Computed values

At the rev-vdW-DF2//r2SCAN+rVV10 level, the etch step (*Ge)GeI3 + I(g) → *Ge• + GeI4(g) (I• breaking the last Ge-Ge back bond) on (111) surface of germanium with one H atop every top-layer Ge atom (periodic surface cell, 1.25 nm² in area) (remark: r2SCAN+rVV10 missed its lab check on barriers; a barrierless path may exist; other bonds change too; semilocal DFT tends to lower or remove radicals' barriers; without the halogen atom's spin-orbit coupling) shows an E_TS relative to the separated reactants of -0.01 eV. At the optB86b-vdW level, a bilayer of ZrSSe (S-Zr-Se from the bottom) in AbC AbC stacking (sites lettered from the bottom, anions in capitals) (remark: not checked against measurements) shows a Δφ (electrostatic potential in vacuum, above minus below) of -43.7 mV, an interlayer shear frequency ω_S in the rigid-layer model of 19.1 cm⁻¹ and an ω_LBM (rigid layers) of 36.5 cm⁻¹. At the PBEsol ΔSCF on r2SCAN+rVV10 geometries level, an N atom (bonded to 2 C and Zr, and to Ta of the surface; N-C 1.47 to 1.48 Å, N-Zr 2.18 Å, N-surface Ta 2.34 Å) of intact adsorbed Zr(NEtMe)4 on bare, distorted (100) surface of cubic TaN (coverage 0.65 × 10¹⁴ cm⁻²) (remark: its lab check passed, but had no case like this; the thin slab distorts; the surface is metastable, as it has a lower form; the slab is probably too thin, so it may be 0.4 eV off; the hole is probably overscreened in this small cell) shows a N 1s core-level binding energy relative to E_F (calibrated against one experimental peak) of 399.60 eV and a ΔBE(N 1s) vs. the substrate peak of 0.96 eV. At the r2SCAN on r2SCAN+rVV10 geometries level, a C atom (in C12H29N3Ta; bonded to N and 3 C) of the adsorbed product of the step O-H* + Ta(NtBu)(NEt2)3 → O-Ta(NtBu)(NEt2)2* + HNEt2 on amorphous HfO2 with 6.7 OH per nm² (coverage 0.84 per nm²) (remark: one small patch, and a learned potential made the glass; the product may have lower forms) shows a ground-state Bader charge of C of 0.50 e, an atoms-in-molecules (AIM) charge on C with the core vacancy present and its charge counted of -0.63 e and a number of electrons gained by the adsorbate on core-hole formation from Bader analysis, which overestimates the charge transfer of 0.10. According to DFT-r2SCAN, a Zn atom (bonded to 4 O; 3.92 Å from the defect) at an O vacancy with one H 2.4 Å away (charge -1; as H on metal; the missing O was bonded to 1 Ga and 2 Zn; the metals nearest to the vacant site are Ga at 1.4 Å, Zn at 1.6 Å, Zn at 1.7 Å, Ga at 3.3 Å and Ga at 3.4 Å) in amorphous Ga-Zn-O with Ga:Zn = 1:1 (remark: such values missed their lab check; a learned potential made the glass; metals trap two of the electrons) has a ⁶⁷Zn C_Q of -8.0 MHz and an EFG asymmetry parameter η of 0.77. According to RPBE on rescaled r2SCAN geometries, P bound to the Al vacancy in AlTiN2 (space group I4_1/amd) (P coordinated to 3 N, one Ti atom shifted from its own site onto the Al sublattice, vacancy formation energy included, P referenced to P2 gas and removed Al to elemental Al) (remark: not checked against measurements) has a solution energy without ZPE correction of 3.59 eV and an energy of dissolution (r2SCAN ZPVE included) of 3.64 eV. At the r2SCAN ΔSCF on r2SCAN+rVV10 geometries level, a C atom (bonded to O and Co; one of 7 alike) of intact adsorbed Co2(CO)8 on clean Si-Co-Si trilayer-terminated CoSi2(111) (coverage 0.91 × 10¹⁴ cm⁻²) (remark: its lab check passed, but had no case like this; at best metastable, as a reacted form is lower) shows a C 1s core-level binding energy relative to E_F (calibrated against one experimental peak) of 286.71 eV. According to HSE06 on r2SCAN geometries, an O atom (bonded to 3 In; 2.87 Å from the defect) at two interstitial H from a split H2 (charge 0; as one H on metal and a hydroxyl; the metals nearest to either H are In at 1.9 Å, In at 2.1 Å, In at 2.6 Å, In at 2.6 Å and In at 3.1 Å) in In2O3 in the amorphous phase (remark: such values missed their lab check; a learned potential made the glass; includes a lasting rearrangement of the glass) has a NQCC C_Q for ¹⁷O of 5.57 MHz. According to harmonic transition-state theory on RPBE//rev-vdW-DF2, the reaction AlH2(N(CH3)2)* → AlH(N(CH3)2)* + H* on Al-terminated D023-ZrAl3(110) has a 200 °C forward rate constant, log10(k/s⁻¹) of 10.9, a 300 °C forward rate constant, log10(k/s⁻¹) of 11.4, a 400 °C forward rate constant, log10(k/s⁻¹) of 11.7, a lg(k_rev/s⁻¹) at 300 °C, site-normalised, unit coverages of 11.8 and a log10 of the probability of reaction per surface impingement from the gas at 300 °C of 0.0. At the r2SCAN-D4//ωB97X-D3(BJ) level, the gas-phase dissociative electron attachment e⁻ + CoCp(chd) → CoCp⁻ + chd (chd: 1,3-cyclohexadiene) (remark: not checked against measurements; a structure keeps a stray imaginary mode) shows a 0 K thermochemical limit for the reaction of 2.22 eV. According to harmonic transition-state theory on RPBE//rev-vdW-DF2, AlCl3* → AlCl2* + Cl* on NiAl(110) (Al/Ni-terminated) with 2.4 nm⁻² of preadsorbed acetylacetonate (1.64 nm² cell, acac: acetylacetonate) (remark: the saddle has no imaginary mode on a rigid slab; may be too fast, as any rise to the separated fragments isn't counted) has a 200 °C forward rate constant, log10(k/s⁻¹) of 8.4, a 300 °C forward rate constant, log10(k/s⁻¹) of 9.0, a 400 °C forward rate constant, log10(k/s⁻¹) of 9.5 and a base-10 logarithm of the reaction probability per incident gas molecule at 300 °C, if not blocked by the layer of -7.5. At the r2SCAN+rVV10 level, the band of the O-H stretch of hydrogen-bonded OH bonded to Si (one mode per cell) at the reacting site after the step O-SiMe3* + MgCp2 → O-Mg(C5H5)* + Si(C5H5)Me3 (earlier: SiMe3(NMe2) binds at O-H and loses NMe2 as HNMe2) on α-cristobalite SiO2(101) with 4.9 single silanols per nm² (1.6 nm² cell) (remark: the product may have lower forms) shows a mean internuclear distance r of the bonds taking part in the stretch of 0.975 Å, a longitudinal Cartesian force constant between the bonded atoms of 44.2 eV/Å² and a hydrogen-bonding distance r(H···O) of 2.14 Å.